{"compound": "two H trapped at one O vacancy in amorphous In–Ga–Zn–O with an In:Ga:Zn cation ratio of 3:1:2", "system": "mean across sites", "method": "DD-PBE0", "remark": "a learned potential made the glass; not checked against measurements", "ΔE_fill per H from H2 gas, empty vacancy q = 0, filled vacancy q = 0, E_F at CBM (negative = energetically favourable) [eV]": 0.32, "ΔE_fill per H from H2 gas, empty vacancy q = +2, filled vacancy q = 0, E_F at CBM (negative = energetically favourable) [eV]": -0.01}
{"compound": "an O vacancy holding one H in amorphous Ga-Zn oxide (Ga:Zn = 1:2)", "system": "mean over sites", "method": "HSE06 (relaxed in HSE06)", "remark": "a learned potential made the glass; not checked against measurements", "ΔE_fill per H from H2 gas, empty vacancy q = 0, filled vacancy q = +1, E_F at CBM (negative = energetically favourable) [eV]": -0.04, "ΔE_fill per H from H2 gas, empty vacancy q = +2, filled vacancy q = +1, E_F at CBM (negative = energetically favourable) [eV]": -1.12}
{"compound": "one H trapped in an O vacancy in amorphous In2O3", "system": "mean across sites", "method": "HSE", "remark": "a learned potential made the glass; not checked against measurements", "ΔE_fill per H from H2 gas, empty vacancy q = 0, filled vacancy q = +1, E_F at CBM (negative = energetically favourable) [eV]": -0.75, "ΔE_fill per H from H2 gas, empty vacancy q = +2, filled vacancy q = +1, E_F at CBM (negative = energetically favourable) [eV]": 0.25}
{"compound": "O vacancy holding one H in amorphous In-Ga oxide (In:Ga = 1:5)", "system": "averaged over 7 sites with In1Ga2 surroundings", "method": "HSE", "remark": "a learned potential made the glass; not checked against measurements", "ΔE_fill per H from H2 gas, empty vacancy q = +2, filled vacancy q = +1, E_F at CBM (negative = energetically favourable) [eV]": -1.39}
{"compound": "one H substituting for O in amorphous In-Ga-Zn oxide (In:Ga:Zn = 10:1:1)", "system": "mean across sites", "method": "r²SCAN", "remark": "a learned potential made the glass; not checked against measurements", "ΔE_fill per H from H2 gas, empty vacancy q = 0, filled vacancy q = +1, E_F at CBM (negative = energetically favourable) [eV]": -0.71, "ΔE_fill per H from H2 gas, empty vacancy q = +2, filled vacancy q = +1, E_F at CBM (negative = energetically favourable) [eV]": 0.10}
{"compound": "O vacancy holding one H in amorphous In-Ga oxide (In:Ga = 2:1)", "system": "site-averaged (4 sites), 4 In around each site", "method": "HSE", "remark": "a learned potential made the glass; not checked against measurements", "ΔE_fill per H from H2 gas, empty vacancy q = +2, filled vacancy q = +1, E_F at CBM (negative = energetically favourable) [eV]": 0.10}
{"compound": "two H trapped at one O vacancy in amorphous In–Ga–Zn–O with an In:Ga:Zn cation ratio of 2:1:1", "system": "mean across sites", "method": "HISS", "remark": "a learned potential made the glass; not checked against measurements", "ΔE_fill per H from H2 gas, empty vacancy q = 0, filled vacancy q = 0, E_F at CBM (negative = energetically favourable) [eV]": 0.12, "ΔE_fill per H from H2 gas, empty vacancy q = +2, filled vacancy q = 0, E_F at CBM (negative = energetically favourable) [eV]": -0.32}
{"compound": "an O vacancy holding one H in amorphous In-Ga-Zn oxide (In:Ga:Zn = 5:1:3)", "system": "mean over 3 sites with 2 In + 2 Zn around the site", "method": "HSE", "remark": "a learned potential made the glass; not checked against measurements", "ΔE_fill per H from H2 gas, empty vacancy q = +2, filled vacancy q = +1, E_F at CBM (negative = energetically favourable) [eV]": -0.16}
{"compound": "an O vacancy holding one H in amorphous In-Ga-Zn oxide (In:Ga:Zn = 1:3:2)", "system": "mean over 3 sites with 2 In + 1 Ga + 1 Zn around the site", "method": "HSE", "remark": "a learned potential made the glass; not checked against measurements", "ΔE_fill per H from H2 gas, empty vacancy q = 0, filled vacancy q = +1, E_F at CBM (negative = energetically favourable) [eV]": 0.25, "ΔE_fill per H from H2 gas, empty vacancy q = +2, filled vacancy q = +1, E_F at CBM (negative = energetically favourable) [eV]": -0.80}
{"compound": "O vacancy holding one H in amorphous Ga-Zn oxide (Ga:Zn = 5:1)", "system": "mean across sites", "method": "HSE", "remark": "a learned potential made the glass; not checked against measurements", "ΔE_fill per H from H2 gas, empty vacancy q = 0, filled vacancy q = +1, E_F at CBM (negative = energetically favourable) [eV]": 0.46, "ΔE_fill per H from H2 gas, empty vacancy q = +2, filled vacancy q = +1, E_F at CBM (negative = energetically favourable) [eV]": -1.05}
{"compound": "an O vacancy holding one H in amorphous In-Ga oxide (In:Ga = 1:1)", "system": "mean over 3 sites with 2 In + 1 Ga around the site", "method": "HSE", "remark": "a learned potential made the glass; not checked against measurements", "ΔE_fill per H from H2 gas, empty vacancy q = +2, filled vacancy q = +1, E_F at CBM (negative = energetically favourable) [eV]": -0.30}
{"compound": "two H trapped at one O vacancy in amorphous In–Ga–Zn–O with an In:Ga:Zn cation ratio of 1:3:6", "system": "mean across sites", "method": "HSE", "remark": "a learned potential made the glass; not checked against measurements", "ΔE_fill per H from H2 gas, empty vacancy q = 0, filled vacancy q = 0, E_F at CBM (negative = energetically favourable) [eV]": 0.06, "ΔE_fill per H from H2 gas, empty vacancy q = +2, filled vacancy q = 0, E_F at CBM (negative = energetically favourable) [eV]": -0.18}
{"compound": "O vacancy holding two H in amorphous In-Zn oxide (In:Zn = 1:5)", "system": "mean across sites", "method": "r²SCAN", "remark": "a learned potential made the glass; not checked against measurements", "ΔE_fill per H from H2 gas, empty vacancy q = 0, filled vacancy q = 0, E_F at CBM (negative = energetically favourable) [eV]": -0.02, "ΔE_fill per H from H2 gas, empty vacancy q = +2, filled vacancy q = 0, E_F at CBM (negative = energetically favourable) [eV]": 0.34}
{"compound": "an O vacancy holding one H in amorphous Ga2O3", "system": "mean over sites", "method": "HSE", "remark": "a learned potential made the glass; not checked against measurements", "ΔE_fill per H from H2 gas, empty vacancy q = 0, filled vacancy q = +1, E_F at CBM (negative = energetically favourable) [eV]": 0.25, "ΔE_fill per H from H2 gas, empty vacancy q = +2, filled vacancy q = +1, E_F at CBM (negative = energetically favourable) [eV]": -1.26}
{"compound": "one H substituting for O in amorphous In-Ga-Zn oxide (In:Ga:Zn = 2:1:3)", "system": "mean across sites", "method": "DD-PBE0", "remark": "a learned potential made the glass; not checked against measurements", "ΔE_fill per H from H2 gas, empty vacancy q = 0, filled vacancy q = +1, E_F at CBM (negative = energetically favourable) [eV]": -0.18, "ΔE_fill per H from H2 gas, empty vacancy q = +2, filled vacancy q = +1, E_F at CBM (negative = energetically favourable) [eV]": -0.76}
{"compound": "one H substituting for O in amorphous In-Ga-Zn oxide (In:Ga:Zn = 2:3:1)", "system": "averaged over 3 sites with In2Ga2 surroundings", "method": "HSE", "remark": "a learned potential made the glass; not checked against measurements", "ΔE_fill per H from H2 gas, empty vacancy q = 0, filled vacancy q = +1, E_F at CBM (negative = energetically favourable) [eV]": -0.32, "ΔE_fill per H from H2 gas, empty vacancy q = +2, filled vacancy q = +1, E_F at CBM (negative = energetically favourable) [eV]": -0.55}
{"compound": "one H substituting for O in amorphous In-Ga-Zn oxide (In:Ga:Zn = 3:2:1)", "system": "mean across sites", "method": "HISS", "remark": "a learned potential made the glass; not checked against measurements", "ΔE_fill per H from H2 gas, empty vacancy q = 0, filled vacancy q = +1, E_F at CBM (negative = energetically favourable) [eV]": -0.31, "ΔE_fill per H from H2 gas, empty vacancy q = +2, filled vacancy q = +1, E_F at CBM (negative = energetically favourable) [eV]": -0.73}
{"compound": "O vacancy holding two H in amorphous In-Ga oxide (In:Ga = 1:2)", "system": "mean across sites", "method": "HSE06 (relaxed in HSE06)", "remark": "a learned potential made the glass; not checked against measurements", "ΔE_fill per H from H2 gas, empty vacancy q = 0, filled vacancy q = 0, E_F at CBM (negative = energetically favourable) [eV]": 0.14, "ΔE_fill per H from H2 gas, empty vacancy q = +2, filled vacancy q = 0, E_F at CBM (negative = energetically favourable) [eV]": 0.04}
{"compound": "O vacancy holding one H in amorphous In-Zn oxide (In:Zn = 1:2)", "system": "averaged over 4 sites with In1Zn3 surroundings", "method": "HSE", "remark": "a learned potential made the glass; not checked against measurements", "ΔE_fill per H from H2 gas, empty vacancy q = 0, filled vacancy q = +1, E_F at CBM (negative = energetically favourable) [eV]": -0.56, "ΔE_fill per H from H2 gas, empty vacancy q = +2, filled vacancy q = +1, E_F at CBM (negative = energetically favourable) [eV]": -0.29}
{"compound": "one H substituting for O in amorphous In-Ga-Zn oxide (In:Ga:Zn = 4:1:1)", "system": "site-averaged (3 sites), 4 In around each site", "method": "HSE", "remark": "a learned potential made the glass; not checked against measurements", "ΔE_fill per H from H2 gas, empty vacancy q = 0, filled vacancy q = +1, E_F at CBM (negative = energetically favourable) [eV]": -0.60, "ΔE_fill per H from H2 gas, empty vacancy q = +2, filled vacancy q = +1, E_F at CBM (negative = energetically favourable) [eV]": 0.08}
{"compound": "an O vacancy holding two H in amorphous In-Zn oxide (In:Zn = 1:3)", "system": "mean over sites", "method": "HSE", "remark": "a learned potential made the glass; not checked against measurements", "ΔE_fill per H from H2 gas, empty vacancy q = 0, filled vacancy q = 0, E_F at CBM (negative = energetically favourable) [eV]": 0.20, "ΔE_fill per H from H2 gas, empty vacancy q = +2, filled vacancy q = 0, E_F at CBM (negative = energetically favourable) [eV]": 0.49}
{"compound": "two H trapped at one O vacancy in amorphous In–Ga–Zn–O with an In:Ga:Zn cation ratio of 4:2:3", "system": "mean across sites", "method": "r²SCAN", "remark": "a learned potential made the glass; not checked against measurements", "ΔE_fill per H from H2 gas, empty vacancy q = 0, filled vacancy q = 0, E_F at CBM (negative = energetically favourable) [eV]": 0.23, "ΔE_fill per H from H2 gas, empty vacancy q = +2, filled vacancy q = 0, E_F at CBM (negative = energetically favourable) [eV]": 0.56}
{"compound": "O vacancy holding two H in amorphous In-Zn oxide (In:Zn = 2:1)", "system": "mean across sites", "method": "DD-PBE0", "remark": "a learned potential made the glass; not checked against measurements", "ΔE_fill per H from H2 gas, empty vacancy q = 0, filled vacancy q = 0, E_F at CBM (negative = energetically favourable) [eV]": 0.19, "ΔE_fill per H from H2 gas, empty vacancy q = +2, filled vacancy q = 0, E_F at CBM (negative = energetically favourable) [eV]": 0.40}
{"compound": "an O vacancy holding two H in amorphous Ga-Zn oxide (Ga:Zn = 2:1)", "system": "mean over sites", "method": "HSE06 (relaxed in HSE06)", "remark": "a learned potential made the glass; not checked against measurements", "ΔE_fill per H from H2 gas, empty vacancy q = 0, filled vacancy q = 0, E_F at CBM (negative = energetically favourable) [eV]": 0.09, "ΔE_fill per H from H2 gas, empty vacancy q = +2, filled vacancy q = 0, E_F at CBM (negative = energetically favourable) [eV]": -0.44}
{"compound": "two H trapped at one O vacancy in amorphous In–Ga–Zn–O with an In:Ga:Zn cation ratio of 1:4:1", "system": "mean across sites", "method": "HSE", "remark": "a learned potential made the glass; not checked against measurements", "ΔE_fill per H from H2 gas, empty vacancy q = 0, filled vacancy q = 0, E_F at CBM (negative = energetically favourable) [eV]": 0.15, "ΔE_fill per H from H2 gas, empty vacancy q = +2, filled vacancy q = 0, E_F at CBM (negative = energetically favourable) [eV]": -0.11}
{"compound": "doubly H-occupied O vacancy in a-InGaZnO4 (quench rate 270×10¹² K/s)", "system": "mean across sites", "method": "HSE06 (relaxed in HSE06)", "remark": "a learned potential made the glass; not checked against measurements", "ΔE_fill per H from H2 gas, empty vacancy q = 0, filled vacancy q = 0, E_F at CBM (negative = energetically favourable) [eV]": 0.17, "ΔE_fill per H from H2 gas, empty vacancy q = +2, filled vacancy q = 0, E_F at CBM (negative = energetically favourable) [eV]": 0.10}
{"compound": "an O vacancy holding two H in amorphous In-Ga-Zn oxide (In:Ga:Zn = 1:1:2)", "system": "mean over sites", "method": "DD-PBE0", "remark": "a learned potential made the glass; not checked against measurements", "ΔE_fill per H from H2 gas, empty vacancy q = 0, filled vacancy q = 0, E_F at CBM (negative = energetically favourable) [eV]": 0.11, "ΔE_fill per H from H2 gas, empty vacancy q = +2, filled vacancy q = 0, E_F at CBM (negative = energetically favourable) [eV]": -0.61}